| Compound | Space group | Case | Theory | Remark | Result |
|---|---|---|---|---|---|
| Hf₂N₂Te | #164 | (0001) surface plane | DFT-PBEsol | - | work function 4.91 eV |
| BaSn₂O₅ (barium tin oxide) | #2 | (001) surface plane | HSE06, as a correction to r2SCAN | - | ionisation energy by HSE06 at the most stable face 4.82 eV; electron affinity by HSE06 0.52 eV |
| Na₃Ba₂Th₃F₁₈ (sodium barium thorium fluoride) | #8 | - | r2SCAN+rVV10 | - | magnetic moment 0.00 μB/atom |
| RbCu₅Au₄Ge₄ (rubidium copper gold germanide) | #140 | - | DFT-PBEsol | - | bulk modulus 105 GPa |
| Ba₂CeThO₆ (barium cerium thorium oxide) | #14 | - | DFT-r2SCAN | - | formation energy -3.52 eV/atom |
| AlInCdGeP₄ | #82 | Si dopant on an Al site (Si(Al)) | derived from HSE06, and from a hydrogen-like model (on r2SCAN's band mass), and from the study of a defect (r2SCAN, against HSE06's band edges) | - | formation energy of the ionised donor at the conduction-band bottom 0.89 eV |
| Sc₁₇Co₈Ga₇ intermetallic | #225 | - | DFT-r2SCAN | - | volume 17.7 Å³/atom |
| Hf6Ag2Hg4N3 | C2/m | - | DFT-r2SCAN | - | bulk modulus 133 GPa |
| MnHfO₃ (manganese hafnium oxide) | #148 | - | r2SCAN+U+rVV10 | - | largest atomic moment 4.21 μB; magnetisation 0.00 T; lead of parallel spins over the best other order -12 meV per magnetic atom |
| ScGeTe₃ | #148 | (0001) surface plane | r2SCAN+rVV10 | - | ionization potential 5.58 eV |
| Zr₄SrCN₄ | #166 | (0001) surface plane | DFT-r2SCAN | on (0001), N next to Sr, H to N and Sr | barrier to splitting adsorbed NH3 in r2SCAN 0.43 eV; transition-state energy for splitting NH3 in r2SCAN -0.5 eV |
| WMo₂Ni₃Pd₃ intermetallic | #59 | - | DFT-r2SCAN | - | bulk modulus 251 GPa |